First-principles data

hexagonal BN, As-on-N substitution by DD-RSH-CAM -> distance from the As atom to its nearest neighbour, B (charge -1) 1.92 Å, displacement of the As atom from the lattice site (charge -1) 1.17 Å, distance from the As atom to its nearest neighbour, B (charge -2) 1.96 Å, displacement of the As atom from the lattice site (charge -2) 1.28 Å